Computed values

When a Nb substitutional on Ta (Nb(Ta)) (site 5 of 5) in Ta5C2N3 (space group #8) (1 in 15) is calculated with r2SCAN+SOC (remark: doubtful: it includes the strain energy of another functional's geometry), the substitution energy is 0.0 eV. When an Ag substitutional on Au (Ag(Au)) (site 2 of 3) in Sr2Au4CuSi3 (space group #115) (1 in 12) is calculated with DFT (r2SCAN), the substitution energy is 0.5 eV. We ran SevenNet-l3i5 (machine-learned potential) on a neutral Ni vacancy (site 2 of 2) in FeCoNiB3 (space group Cm) (36-atom cell, from the pure elements) and found that its formation energy is 0.8 eV. When the ordered BaSe0.5Te0.5 (100) surface (space group #59) (11.9 Å film) is calculated with SCAN, the theoretical band gap is 1.7 eV. We ran DFT (r2SCAN) on the (10-11) surface of RuIr2Co2 (space group R-3m) (9.1 Å film) and found that its density of states within about 0.2 eV of the Fermi level is 1.110 states/eV per atom, its spin polarisation near the Fermi level is -17.14 % and its largest spin moment on one atom is 2.173 μB. When the RuRh3Co2 (11-20) surface (space group #156) (4.0 Å film) is calculated with HISS, the theoretical band gap is 0.0 eV. When a neutral Zr vacancy (5-fold site) in Zr2Ti5NiSi8 (space group Pm) (32-atom cell) is calculated with DFT (r2SCAN), the mean outward shift of the defect site's first shell of neighbours is -0.177 Å and the largest shift of a host atom is 0.258 Å. When Zr substituting for Ti in TiTaGe (space group P31m) (1 in 9) is calculated with PET-MAD-S 1.6 (machine-learned potential), the substitution energy is 0.7 eV.